Relaxed structures from a DFT study of atomic H adsorbed on Si-terminated C54-TiSi2(111) precovered with 1.7 C6H6 per nm²

They can include metastable forms and reference structures, such as a clean host or a free molecule. Learned potentials proposed many of the starting structures, and made any amorphous part.

A slab (C18H19Si64Ti32), relaxed in rev-vdW-DF2 with the first 40 atoms held:
133
Lattice="13.9682 0 0 -5.9337 13.0041 0 0 0 25" pbc="T T F"
Si 10.981 0.555 6
Si 1.509 2.181 6
Si 6.006 3.806 6
Si 10.502 5.432 6
Si 1.03 7.057 6
Si 5.526 8.683 6
Si -3.946 10.308 6
Si 0.551 11.934 6
Si 8.08 1.548 6.934
Si -1.392 3.174 6.934
Si 3.104 4.799 6.934
Si 7.601 6.425 6.934
Si -1.871 8.05 6.934
Si 2.625 9.676 6.934
Si 7.122 11.301 6.934
Si -2.35 12.927 6.934
Ti 13.449 0.798 7.256
Ti 3.977 2.423 7.256
Ti 8.473 4.049 7.256
Ti -0.999 5.674 7.256
Ti 3.498 7.3 7.256
Ti 7.994 8.925 7.256
Ti -1.478 10.551 7.256
Ti 3.019 12.176 7.256
Ti 6.051 0.165 8.19
Ti 10.548 1.791 8.19
Ti 1.076 3.416 8.19
Ti 5.572 5.042 8.19
Ti 10.068 6.667 8.19
Ti 0.597 8.293 8.19
Ti 5.093 9.918 8.19
Ti -4.379 11.544 8.19
Si 1.948 1.04 8.512
Si 6.445 2.666 8.512
Si 10.941 4.291 8.512
Si 1.469 5.917 8.512
Si 5.965 7.542 8.512
Si -3.506 9.168 8.512
Si 0.99 10.793 8.512
Si 5.486 12.419 8.512
Si 8.033 5.335 9.449
Si 3.052 8.598 9.449
Si 8.502 0.46 9.456
Si 12.998 2.08 9.457
Si 3.533 3.703 9.46
Si -1.444 6.958 9.454
Si 7.548 10.208 9.457
Si -1.927 11.835 9.455
Si 4.345 1.297 9.743
Si 8.843 2.921 9.743
Si -0.651 4.545 9.729
Si 3.833 6.191 9.735
Si 8.354 7.799 9.733
Si -1.119 9.423 9.738
Si 3.379 11.056 9.732
Si 7.873 12.672 9.74
Si 10.915 0.665 10.536
Si 1.434 2.283 10.521
Si 5.981 3.901 10.509
Si 10.43 5.543 10.539
Si 0.969 7.169 10.541
Si 5.46 8.786 10.539
Si -4.009 10.42 10.549
Si 0.48 12.044 10.542
Ti 11.309 3.154 11.136
Ti 1.813 4.765 11.093
Ti 6.35 6.391 11.123
Ti -3.133 8.031 11.127
Ti 1.357 9.654 11.139
Ti 5.855 11.277 11.142
Ti -3.615 12.912 11.14
Ti 6.819 1.527 11.154
Ti 13.371 0.939 11.906
Ti 3.899 2.574 11.899
Ti 8.402 4.199 11.894
Ti -1.08 5.821 11.889
Ti 3.413 7.43 11.949
Ti 7.922 9.065 11.894
Ti -1.565 10.698 11.898
Ti 2.927 12.32 11.896
Si 4.675 0.229 12.272
Si 9.184 1.857 12.286
Si -0.287 3.481 12.265
Si 4.159 5.115 12.28
Si 8.717 6.73 12.27
Si -0.775 8.361 12.279
Si 3.727 9.977 12.25
Si 8.232 11.601 12.264
Si 11.06 0.459 12.887
Si 1.602 2.115 12.876
Si 6.073 3.773 12.866
Si 10.599 5.348 12.902
Si 1.096 6.983 12.911
Si 5.622 8.628 12.896
Si -3.854 10.209 12.912
Si 0.63 11.862 12.902
H 3.832 6.242 13.42
H 6.484 6.313 15.442
H 8.16 8.152 15.438
H 11.744 2.763 15.508
H -0.549 4.604 15.511
H 0.654 10.158 15.488
H 3.137 10.305 15.514
C 12.798 2.541 15.69
C -0.23 3.574 15.69
C 7.526 6.102 15.696
C 8.467 7.134 15.689
C 1.249 9.3 15.809
C 2.643 9.381 15.823
H 12.476 0.413 15.886
C 13.21 1.221 15.889
C 1.123 3.286 15.882
H 1.862 4.09 15.855
H 7.184 3.992 16.013
C 7.919 4.8 16.009
C 9.804 6.862 15.989
H -3.426 7.668 15.969
C 0.594 0.932 16.085
C 1.536 1.964 16.078
H 2.595 1.739 16.219
H -0.476 8.055 16.181
C 0.615 8.118 16.195
C 3.402 8.279 16.221
H 4.493 8.342 16.228
H -5.016 12.903 16.23
C 9.255 4.527 16.314
C 10.198 5.558 16.301
H 11.241 5.346 16.544
H 9.559 3.508 16.562
C 1.374 7.018 16.602
C 2.769 7.098 16.611
H 0.878 6.1 16.922
H 3.364 6.239 16.93

A slab (C18H19Si64Ti32), relaxed in rev-vdW-DF2 with the first 40 atoms held:
133
Lattice="13.9682 0 0 -5.9337 13.0041 0 0 0 25" pbc="T T F"
Si 10.981 0.555 6
Si 1.509 2.181 6
Si 6.006 3.806 6
Si 10.502 5.432 6
Si 1.03 7.057 6
Si 5.526 8.683 6
Si -3.946 10.308 6
Si 0.551 11.934 6
Si 8.08 1.548 6.934
Si -1.392 3.174 6.934
Si 3.104 4.799 6.934
Si 7.601 6.425 6.934
Si -1.871 8.05 6.934
Si 2.625 9.676 6.934
Si 7.122 11.301 6.934
Si -2.35 12.927 6.934
Ti 13.449 0.798 7.256
Ti 3.977 2.423 7.256
Ti 8.473 4.049 7.256
Ti -0.999 5.674 7.256
Ti 3.498 7.3 7.256
Ti 7.994 8.925 7.256
Ti -1.478 10.551 7.256
Ti 3.019 12.176 7.256
Ti 6.051 0.165 8.19
Ti 10.548 1.791 8.19
Ti 1.076 3.416 8.19
Ti 5.572 5.042 8.19
Ti 10.068 6.667 8.19
Ti 0.597 8.293 8.19
Ti 5.093 9.918 8.19
Ti -4.379 11.544 8.19
Si 1.948 1.04 8.512
Si 6.445 2.666 8.512
Si 10.941 4.291 8.512
Si 1.469 5.917 8.512
Si 5.965 7.542 8.512
Si -3.506 9.168 8.512
Si 0.99 10.793 8.512
Si 5.486 12.419 8.512
Si 3.057 8.585 9.449
Si -1.922 11.85 9.448
Si 8.507 0.453 9.459
Si 13.002 2.084 9.455
Si 3.524 3.71 9.454
Si 8.025 5.329 9.456
Si -1.444 6.958 9.461
Si 7.547 10.21 9.454
Si 4.338 1.305 9.736
Si 8.832 2.917 9.736
Si -0.633 4.551 9.741
Si 3.868 6.17 9.737
Si 8.34 7.796 9.731
Si -1.141 9.443 9.734
Si 3.379 11.05 9.736
Si 7.876 12.673 9.738
Si 10.919 0.667 10.546
Si 1.444 2.291 10.547
Si 5.934 3.916 10.531
Si 10.429 5.537 10.532
Si 1.001 7.151 10.516
Si 5.455 8.794 10.535
Si -4.009 10.424 10.527
Si 0.488 12.039 10.542
Ti 6.814 1.526 11.146
Ti 11.31 3.159 11.136
Ti 6.334 6.403 11.132
Ti -3.163 8.021 11.097
Ti 1.375 9.642 11.123
Ti 5.86 11.281 11.13
Ti -3.617 12.902 11.143
Ti 1.846 4.78 11.155
Ti 13.364 0.941 11.894
Ti 3.89 2.568 11.904
Ti 8.392 4.187 11.893
Ti -1.08 5.822 11.907
Ti 3.421 7.448 11.881
Ti 7.917 9.068 11.897
Ti -1.554 10.681 11.947
Ti 2.947 12.316 11.9
Si -0.289 3.472 12.244
Si 4.686 0.224 12.257
Si 9.193 1.851 12.267
Si 4.218 5.107 12.281
Si 8.704 6.726 12.27
Si -0.812 8.364 12.281
Si 3.735 9.984 12.279
Si 8.221 11.607 12.284
Si 11.075 0.455 12.908
Si 1.588 2.086 12.909
Si 6.097 3.728 12.89
Si 10.588 5.347 12.89
Si 1.104 7.027 12.877
Si 5.617 8.584 12.884
Si -3.872 10.236 12.888
Si 0.649 11.877 12.902
H -1.142 9.498 13.419
H 12.43 2.239 15.419
H 4.331 6.827 15.55
H 0.279 3.925 15.619
C 12.19 3.272 15.684
H 2.469 5.192 15.68
H 6.319 11.335 15.715
H -5.711 12.898 15.713
H 10.064 2.908 15.786
C -0.759 4.221 15.791
C 3.498 4.854 15.827
C 4.545 5.775 15.752
H 6.686 6.063 15.834
C 7.333 10.947 15.829
C 8.421 11.824 15.825
C 10.862 3.648 15.887
C 5.864 5.347 15.915
H -3.396 12.008 15.934
H 6.692 8.89 15.968
C 7.544 9.573 15.963
C -4.248 11.325 15.95
H 2.948 2.785 16.123
C 3.767 3.506 16.071
C -1.067 5.546 16.108
C 8.842 9.072 16.084
C -4.037 9.948 16.076
C 5.085 3.076 16.236
C 6.134 3.996 16.156
C 10.553 4.974 16.206
H -0.27 6.289 16.188
H 9.007 7.995 16.172
H -3.019 9.56 16.163
H 7.166 3.658 16.277
C -2.395 5.922 16.32
H 5.299 2.02 16.417
H 9.513 5.268 16.366
H -2.635 6.958 16.568

A slab (C18H19Si64Ti32), relaxed in rev-vdW-DF2 with the first 40 atoms held:
133
Lattice="13.9682 0 0 -5.9337 13.0041 0 0 0 25" pbc="T T F"
Si 10.981 0.555 6
Si 1.509 2.181 6
Si 6.006 3.806 6
Si 10.502 5.432 6
Si 1.03 7.057 6
Si 5.526 8.683 6
Si -3.946 10.308 6
Si 0.551 11.934 6
Si 8.08 1.548 6.934
Si -1.392 3.174 6.934
Si 3.104 4.799 6.934
Si 7.601 6.425 6.934
Si -1.871 8.05 6.934
Si 2.625 9.676 6.934
Si 7.122 11.301 6.934
Si -2.35 12.927 6.934
Ti 13.449 0.798 7.256
Ti 3.977 2.423 7.256
Ti 8.473 4.049 7.256
Ti -0.999 5.674 7.256
Ti 3.498 7.3 7.256
Ti 7.994 8.925 7.256
Ti -1.478 10.551 7.256
Ti 3.019 12.176 7.256
Ti 6.051 0.165 8.19
Ti 10.548 1.791 8.19
Ti 1.076 3.416 8.19
Ti 5.572 5.042 8.19
Ti 10.068 6.667 8.19
Ti 0.597 8.293 8.19
Ti 5.093 9.918 8.19
Ti -4.379 11.544 8.19
Si 1.948 1.04 8.512
Si 6.445 2.666 8.512
Si 10.941 4.291 8.512
Si 1.469 5.917 8.512
Si 5.965 7.542 8.512
Si -3.506 9.168 8.512
Si 0.99 10.793 8.512
Si 5.486 12.419 8.512
Si 8.031 5.334 9.448
Si 3.052 8.599 9.45
Si 8.502 0.46 9.454
Si 12.998 2.08 9.457
Si 3.532 3.704 9.461
Si -1.443 6.959 9.454
Si 7.549 10.206 9.458
Si -1.927 11.836 9.453
Si 4.345 1.297 9.745
Si 8.842 2.921 9.739
Si -0.652 4.545 9.729
Si 3.834 6.192 9.736
Si 8.356 7.796 9.738
Si -1.119 9.425 9.74
Si 3.379 11.057 9.73
Si 7.872 12.673 9.734
Si 10.913 0.669 10.542
Si 1.437 2.279 10.54
Si 5.977 3.9 10.505
Si 10.424 5.546 10.525
Si 0.976 7.175 10.543
Si 5.462 8.784 10.543
Si -4.005 10.419 10.545
Si 0.476 12.048 10.528
Ti 11.31 3.158 11.135
Ti 1.812 4.768 11.092
Ti 6.351 6.388 11.125
Ti -3.134 8.027 11.131
Ti 1.359 9.662 11.148
Ti 5.855 11.279 11.139
Ti -3.614 12.909 11.138
Ti 6.821 1.526 11.155
Ti 13.364 0.936 11.902
Ti 3.894 2.573 11.9
Ti 8.404 4.194 11.894
Ti -1.077 5.819 11.89
Ti 7.923 9.059 11.897
Ti -1.561 10.7 11.903
Ti 2.932 12.319 11.89
Ti 3.416 7.432 11.953
Si 8.239 11.597 12.24
Si 4.68 0.228 12.277
Si 9.195 1.847 12.277
Si -0.291 3.48 12.271
Si 4.157 5.115 12.276
Si 8.712 6.727 12.29
Si -0.775 8.36 12.275
Si 3.735 9.978 12.254
Si 11.068 0.449 12.906
Si 1.598 2.105 12.897
Si 6.068 3.773 12.855
Si 10.601 5.349 12.88
Si 1.096 6.975 12.907
Si 5.627 8.62 12.903
Si -3.857 10.196 12.904
Si 0.636 11.869 12.886
H 3.835 6.243 13.418
H 7.195 10.341 15.345
H -5.009 12.082 15.552
H 3.07 0.398 15.721
H 5.118 1.799 15.675
H 7.397 3.416 15.726
C 6.929 11.354 15.658
C 5.202 0.72 15.822
H 9.791 2.752 15.826
C 8.171 4.182 15.808
C 7.816 5.533 15.841
H 6.765 5.824 15.77
H 4.821 10.913 15.81
C 7.918 12.333 15.771
C -1.884 12.935 15.849
H 7.36 0.739 15.93
C 9.515 3.808 15.876
C 8.805 6.512 15.948
C 5.596 11.675 15.916
C 6.457 0.126 15.966
H 11.558 4.499 16.026
C 10.505 4.787 15.982
C 10.15 6.14 16.021
H 8.529 7.569 15.966
H -2.683 10.936 16.04
C -1.782 11.553 16.022
H -3.042 6.905 16.094
C 0.626 11.745 16.136
C 13.511 0.628 16.153
H 0.316 1.395 16.24
C -0.527 10.957 16.165
H 1.608 11.28 16.24
H -0.446 9.875 16.288
C 5.254 12.976 16.3
C 12.179 0.948 16.423
H 10.145 0.22 16.509
H 11.915 1.962 16.731

A slab (C18H19Si64Ti32), relaxed in rev-vdW-DF2 with the first 40 atoms held:
133
Lattice="13.9682 0 0 -5.9337 13.0041 0 0 0 25" pbc="T T F"
Si 10.981 0.555 6
Si 1.509 2.181 6
Si 6.006 3.806 6
Si 10.502 5.432 6
Si 1.03 7.057 6
Si 5.526 8.683 6
Si -3.946 10.308 6
Si 0.551 11.934 6
Si 8.08 1.548 6.934
Si -1.392 3.174 6.934
Si 3.104 4.799 6.934
Si 7.601 6.425 6.934
Si -1.871 8.05 6.934
Si 2.625 9.676 6.934
Si 7.122 11.301 6.934
Si -2.35 12.927 6.934
Ti 13.449 0.798 7.256
Ti 3.977 2.423 7.256
Ti 8.473 4.049 7.256
Ti -0.999 5.674 7.256
Ti 3.498 7.3 7.256
Ti 7.994 8.925 7.256
Ti -1.478 10.551 7.256
Ti 3.019 12.176 7.256
Ti 6.051 0.165 8.19
Ti 10.548 1.791 8.19
Ti 1.076 3.416 8.19
Ti 5.572 5.042 8.19
Ti 10.068 6.667 8.19
Ti 0.597 8.293 8.19
Ti 5.093 9.918 8.19
Ti -4.379 11.544 8.19
Si 1.948 1.04 8.512
Si 6.445 2.666 8.512
Si 10.941 4.291 8.512
Si 1.469 5.917 8.512
Si 5.965 7.542 8.512
Si -3.506 9.168 8.512
Si 0.99 10.793 8.512
Si 5.486 12.419 8.512
Si 8.032 5.333 9.449
Si 3.052 8.599 9.45
Si 8.5 0.46 9.453
Si 12.999 2.08 9.458
Si 3.533 3.705 9.461
Si -1.443 6.959 9.454
Si 7.548 10.209 9.458
Si -1.927 11.837 9.454
Si 4.345 1.298 9.743
Si 8.843 2.921 9.742
Si -0.652 4.545 9.73
Si 3.834 6.191 9.736
Si 8.354 7.797 9.731
Si -1.118 9.425 9.74
Si 3.379 11.056 9.729
Si 7.873 12.673 9.736
Si 10.908 0.67 10.531
Si 1.439 2.28 10.538
Si 5.98 3.899 10.514
Si 10.429 5.544 10.531
Si 0.974 7.174 10.543
Si 5.46 8.787 10.541
Si -4.006 10.42 10.543
Si 0.478 12.047 10.531
Ti 11.309 3.154 11.136
Ti 1.813 4.769 11.094
Ti 6.351 6.391 11.122
Ti -3.134 8.028 11.129
Ti 1.359 9.659 11.147
Ti 5.854 11.281 11.141
Ti -3.614 12.909 11.139
Ti 6.821 1.526 11.153
Ti 13.364 0.936 11.903
Ti 3.897 2.574 11.899
Ti 8.402 4.195 11.895
Ti -1.08 5.818 11.892
Ti 7.921 9.062 11.891
Ti -1.56 10.699 11.903
Ti 2.93 12.321 11.888
Ti 3.416 7.432 11.953
Si 4.681 0.228 12.272
Si 9.188 1.852 12.293
Si -0.292 3.48 12.27
Si 4.162 5.115 12.275
Si 8.717 6.728 12.268
Si -0.776 8.359 12.277
Si 3.731 9.98 12.254
Si 8.235 11.598 12.254
Si 11.064 0.456 12.888
Si 1.599 2.106 12.894
Si 6.074 3.771 12.873
Si 10.599 5.346 12.889
Si 1.096 6.974 12.906
Si 5.625 8.626 12.9
Si -3.858 10.194 12.899
Si 0.635 11.872 12.892
H 3.839 6.244 13.416
H 3.906 1.517 15.511
H 8.183 8.155 15.481
H 6.676 6.178 15.604
H -3.268 12.365 15.58
C 4.441 0.586 15.711
C 8.596 7.166 15.694
H 6.215 10.367 15.674
H 8.402 11.546 15.733
C 7.75 6.056 15.765
H -3.333 7.874 15.801
C 6.248 11.448 15.821
C 7.475 12.113 15.85
C -2.189 12.379 15.756
C 5.823 0.602 15.907
H 6.371 1.546 15.852
C 9.971 7.01 15.877
H 4.102 11.651 15.922
C 13.452 0.495 16.02
H 0.444 1.015 16.035
C 8.28 4.791 16.024
H -2.049 10.239 16.023
C -1.505 11.186 15.999
C 5.062 12.17 15.961
C 11.037 0.553 16.136
H 7.619 3.923 16.074
C 10.502 5.742 16.134
C 0.575 12.413 16.148
H 10.107 1.116 16.239
C 12.266 1.218 16.165
C 9.654 4.633 16.212
C -0.123 11.201 16.197
H 12.3 2.303 16.286
H -2.39 5.619 16.271
H 1.657 12.425 16.297
H 10.069 3.643 16.409
H 0.414 10.268 16.378
